DFT results

| formula | symmetry | case | theory | remark | result |
|---|---|---|---|---|---|
| gaseous TaH3 | - | name: tantalum trihydride | binary-encounter-Bethe (BEB) theory on Hartree-Fock orbitals with an ωB97M-V threshold | not checked against measurements; Hartree-Fock's electronic state may differ from DFT's | 50 eV total electron ionisation (EI) cross-section 7.24 Å²; 70 eV total electron ionisation (EI) cross-section 7.20 Å²; 100 eV total electron ionisation (EI) cross-section 6.70 Å²; 200 eV total electron ionisation (EI) cross-section 5.04 Å²; 500 eV total electron ionisation (EI) cross-section 2.85 Å²; 1000 eV total electron ionisation (EI) cross-section 1.71 Å² |
| dissociation of adsorbed H2O into adsorbed OH and H on Ru(0001) at an EtCp precoverage of 1.9 nm⁻² | - | 1.59 nm² cell | RPBE//rev-vdW-DF2 | the clean surface's cell may differ in width | transition-state energy relative to that on the clean surface, both referenced to the gas phase 0.17 eV |
| the gas-phase reaction Si(OMe)3(OEt) → SiH(OMe)3 + MeCHO | - | - | r2SCAN-D4//PBE0-D3(BJ) | not checked against measurements | ΔH‡_298K for a single step 286.0 kJ mol⁻¹ |
| Si0.5Ge0.5(100), with OH on each dimer's Si and H on its Ge, on alternate sides of the row | - | recoil ejection of OH from the surface, kick along the outward normal to the group OH as a whole, which has 1 O-Si bond to the surface and whose O lies 0.57 Å below the highest atom, 1.22 nm² cell at 0 K | r2SCAN+rVV10 on r2SCAN geometries | not checked against measurements | energy to remove a neutral OH fragment to infinity without any relaxation 4.78 eV |
| gas-phase electron-impact dissociative ionization Al(CF3) + e⁻ → CF3⁺ + Al + 2e⁻ | - | - | B2GP-PLYP-D3(BJ)//ωB97X-D3(BJ) | not checked against measurements | thermodynamic threshold (T = 0 K) 12.07 eV |
| amorphous SiO2 surface bearing 4.1 OH per square nanometer | - | etch step (*O)2Si(OH)2 + H2O(g) + H2O(g) → (*O)Si(OH)3 + *OH + H2O(g) (H2O breaking the Si-O back bond, with a second H2O as the proton's relay; once the site has reacted with 1 H2O), at the Si that starts bonded to O at 1.62, O at 1.63, O at 1.63 and O at 1.64 Å, whose 1.63 Å bond breaks, 1.45 nm² cell | r2SCAN+rVV10 | one patch of a glass that a learned potential made; one site of one small amorphous model; the surface is metastable, as it has a lower form; so low a frequency is only rough | lower limit of the transition-state imaginary vibrational frequency 159 1/cm |
| rutile SnO2 | P42/mnm | F on O's site next to a vacancy of O, charge +1 | r2SCAN | such values missed their lab check | initial-state chemical shift of the O 1s binding energy with respect to the defect-free host, averaged over 3 atoms located 2.6 Å from the center of the defect 0.41 eV; initial-state chemical shift of the O 1s binding energy with respect to the defect-free host, averaged over 4 atoms located 3.9 Å from the center of the defect 0.33 eV; initial-state chemical shift of the O 1s binding energy with respect to the defect-free host, averaged over 4 atoms located 4.0 Å from the center of the defect 0.62 eV; initial-state O 1s core-level shift ΔE_B with respect to the perfect crystal for the atom at 5.6 Å from the defect centre 0.50 eV |
| amorphous InGaZnO4 (cooled at 3 K/ps) | - | O atom (of a hydroxyl; neighbours Ga at 1.86 Å (which has 4 O), Zn at 1.95 Å (2 O); H at 0.993 Å; 0.99 Å from the defect) at interstitial H (charge -1; as a hydroxyl; nearest metals Ga at 2.4 Å, Zn at 2.5 Å, Ga at 2.5 Å, Zn at 2.7 Å and Zn at 2.8 Å) | r2SCAN | such values missed their lab check; a learned potential made the glass; it may ionize in a larger cell; metals trap two of the electrons, and in HSE06 such forms are almost never as stable as charge +1; includes a lasting rearrangement of the glass; the sign means little, as η is near 1 | ¹⁷O C_Q -5.84 MHz; asymmetry η_Q of the quadrupole coupling tensor 0.96 |
| polar orthorhombic (Pca21) HfO2 with Lu on 6.25% of the cation sites and Ta on 6.25% of the cation sites | - | stress-free, one quasi-random Hf28Lu2Ta2O64 cell, single domain, axis 1 the long one and 3 along the polarization as counted from fluorite | HSE06 | not checked against measurements | elastic tensor component C11 368 GPa; elastic tensor component C22 415 GPa; elastic tensor component C33 407 GPa; elastic tensor component C23 132 GPa; elastic tensor component C13 105 GPa; elastic tensor component C12 140 GPa |
| the reaction Ti(CH2)(CH3)* → Ti(CH3)* + CH2* on Si-terminated TiSi(210) (axes b < c < a) | - | - | rev-vdW-DF2 | this method missed its lab check | E_TS − E_IS, with the adsorbed reactant as initial state 0.80 eV |
| interstitial H in amorphous In2O3 | - | 180-atom sample no. 4 | HISS | a learned potential made the glass; not checked against measurements | (+1/-1) CTL below the CBM (minimum-energy site for each charge, hydridic H only at -1) -0.76 eV; E_C − ε(+1/-1) with each charge state at its lowest-energy site -0.54 eV |
| loss of one H atom from adsorbed CH2CH to the Mo(110) surface, leaving CH2C* and H* | - | - | harmonic transition-state theory on optB88-vdW//rev-vdW-DF2 | the same calculation in rev-vdW-DF2 missed its lab check on barriers | log10(k_f/s⁻¹) at 200 °C 7.1; log10(k_f/s⁻¹) at 300 °C 8.3; log10(k_f/s⁻¹) at 400 °C 9.1; log10(k_rev/s⁻¹) at 300 °C, per site at unit coverages 5.5 |